Calculated properties

According to r2SCAN, hexagonal Hf6 Ir1 Se2 (space group P-62m) has a D(E_F) with spin-orbit interaction of 0.49 per eV per atom.